{"compound": "RhCoCuAl3(010) slab", "space_group": "No. 38", "system": "t_film = 8.3 Å", "method": "MS-B86bl", "work function [eV]": 4.7}